DFT results

| formula | case | theory | remark | binding energy (positive if bound) relative to interstitial F 4.5 Å into the amorphous Al2O3 (Fermi level at the VBM of orthorhombic Hf0.5Zr0.5O2) [eV] | binding energy (positive if bound) relative to interstitial F 4.5 Å into the amorphous Al2O3 (Fermi level at mid-gap of orthorhombic Hf0.5Zr0.5O2) [eV] |
|---|---|---|---|---|---|
| (V_O + F) near the interface of amorphous Al2O3 with overlying orthorhombic Hf0.5Zr0.5O2(100) | depth in a-Al2O3 = 0.7 Å, relative to interface 1 | r2SCAN | one site in one model; a lower structure may be missing; not checked against measurements | 2.68 | 2.68 |